Within ωB97X-D3(BJ), gaseous RuO3(OSi(OSiH3)3)Cl (remark: a species has a lower, rearranged form) is found to have a dipole moment of 2.83 D. Within HSE06 on r2SCAN geometries, a Ga atom (bonded to 4 O; 3.99 Å from the defect) at interstitial H (charge +1; as a hydroxyl; nearest metals Zn at 2.4 Å, Zn at 2.5 Å, In at 2.6 Å, Ga at 2.9 Å and In at 3.0 Å) in InGaZnO$_{4}$ (amorphous, quench rate = 3 K/ps) (remark: such values missed their lab check; a learned potential made the glass; includes a lasting rearrangement of the glass) is found to have a quadrupole coupling C_Q of ⁷¹Ga of 15.2 MHz. the gas-phase dissociation HfMeCl → HfCl + CH3 was studied in PBE0-D3(BJ)//ωB97X-D3(BJ) (remark: not checked against measurements), where its bond dissociation energy at 0 K equals 3.12 eV. an O vacancy near the interface of amorphous Al2O3 on amorphous In3GaZn2O8 (1.2 Å into the amorphous Al2O3 from interface 1, at a site bonded to 3 Al) was studied in HSE06 (remark: one site in one model), where its net spin moment (charge state +2) equals 0.00 μB and its shortest distance across the vacancy, Al-Al (charge state +2) equals 4.20 Å. the Pt(111) surface carrying 15.0 adsorbed bromine atoms per nm², with no termination before adsorption (0.80 nm² surface cell) was studied in rev-vdW-DF2//r2SCAN+rVV10 (remark: a rebuilt layer, which a real surface needn't reach; r2SCAN+rVV10 missed its lab check on level shifts; r2SCAN+rVV10's magnetism here may be an artefact), where its work function equals 6.29 eV and its change in work function from the unmodified surface equals 0.36 eV. the reaction Ni(PF3)4(g) + 2 SiCl4(g) + 4 H2(g) → NiSi2(s) + 4 PF3(g) + 8 HCl(g) was studied in optB88-vdW//rev-vdW-DF2 (remark: this method missed its lab check, putting depositions too far uphill), where its electronic reaction energy equals 7.29 eV, its reaction free energy with each gas at 1 bar (200 °C) equals 3.20 eV, its reaction free energy with each gas at 1 bar (300 °C) equals 2.40 eV and its reaction free energy with each gas at 1 bar (400 °C) equals 1.61 eV. the reaction SiF2CH3* → CH3* + SiF2* on Si-terminated CoSi2(111) was studied in harmonic transition-state theory on optB88-vdW//rev-vdW-DF2 (remark: the same calculation in rev-vdW-DF2 missed its lab check on barriers), where its log10 of the forward rate constant in s⁻¹ (200 °C) equals 3.3, its log10 of the forward rate constant in s⁻¹ (300 °C) equals 4.8, its log10 of the forward rate constant in s⁻¹ (400 °C) equals 5.8 and its log10 of the backward rate constant in s⁻¹ (300 °C, per site at unit coverages) equals 7.2. gaseous ZnEt(NiPr2) (name: (diisopropylamido)(ethyl)zinc) was studied in ωB97M-V//ωB97X-D3(BJ), where its N 2p share of the orbital emptied by vertical ionization equals 76 %, its C 2p share of the orbital emptied by vertical ionization equals 9 %, its H 1s share of the orbital emptied by vertical ionization equals 8 % and its root-mean-square radius of the orbital emptied by vertical ionization equals 1.6 Å. Within HSE06, wurtzite ZnO with Cd on 25% of the cation sites (stress-free, one quasi-random Zn36Cd12O48 cell) (remark: not checked against measurements) is found to have a lattice constant a of 3.341 Å and a lattice constant c of 5.336 Å. The H interstitial in zinc blende GaP [F$\bar{4}$3m] (-1 charge state, excluding phonon scattering by free carriers) was studied in PBEsol (partly with r2SCAN force constants) + T-matrix and Boltzmann transport (remark: the same calculation in r2SCAN missed its lab check on dopants that give free carriers; the defect's scattering is probably a little low; may not be converged in the phonon mesh), where its threshold defect concentration (lowering the lattice thermal conductivity at 300 K by 10%) equals 1.4e+18 cm⁻³ and its threshold defect concentration (lowering the lattice thermal conductivity at 300 K by 50%) equals 3.8e+19 cm⁻³. vacant Hf site in free-standing monolayer 1T-HfS$_{2}$ was studied in HSE06, where its most stable charge with Fermi level in mid gap equals 0.00 e, its highest stable charge equals 2 e and its lowest stable charge equals -2 e. an unsupported (001) nanosheet of 6 cation layers taken from the θ polymorph of Al$_{2}$O$_{3}$ (C2/m) (11.8 x 2.9 x 5.6 Å reference cell for hkl, uncovered surfaces) was studied in PBEsol on r2SCAN+rVV10 geometries (remark: not checked against measurements), where its energy of the crystal that it was cut from relative to the bulk α (corundum, R-3c) phase equals 94.7 meV per cation.